Calculated properties

r2SCAN gives an As_{S} center (site 1 of 4) in ordered W0.75Mo0.25S2 (P-6m2, hexagonal) (sublattice concentration 1/24) (remark: doubtful) a net spin moment of the cell of 0.212 μB and a largest spin moment on one atom of 0.028 μB.